## BeAl2Se4 (Fd-3m), (211) surface
DFT (r2SCAN) results
remark: perhaps lowered by a distortion
specific surface energy: 0.34 J/m2

## InSi2P (No. 31), (120) slab
r2SCAN+rVV10 results
specific surface energy: 1.05 J/m2

## Ti7MnFe16Si8 (No. 160), (01-12) slab
DFT (r2SCAN) results
specific surface energy: 2.47 J/m2

## Sn3TeSe2 (No. 14), (101) slab
r2SCAN+rVV10 results
specific surface energy: 0.33 J/m2

## La2ZrSe5 (Pnma), (011) surface
r2SCAN+rVV10 results
specific surface energy: 0.68 J/m2

## Zn5Ga12O2N14 (Pm), (410) surface
DFT (r2SCAN) results
specific surface energy: 1.58 J/m2

## SiTe2O8 (No. 2), (-111) slab
DFT (r2SCAN) results
specific surface energy: 1.14 J/m2

## pyrite-type NiF2, (201) slab
DFT (r2SCAN) results
specific surface energy: 0.98 J/m2

## cubic BAs (F-43m), (210) surface
DFT (r2SCAN) results
remark: may be polar
specific surface energy: 1.83 J/m2

## CdSc8Hf3Zr4N16 (R3m), (10-14) surface
DFT (r2SCAN) results
specific surface energy: 1.44 J/m2

## FeNi2BeB2 (No. 42), (113) slab
DFT (r2SCAN) results
specific surface energy: 2.36 J/m2

## HgZn2S3 (No. 43), (132) slab
DFT (r2SCAN) results
specific surface energy: 0.43 J/m2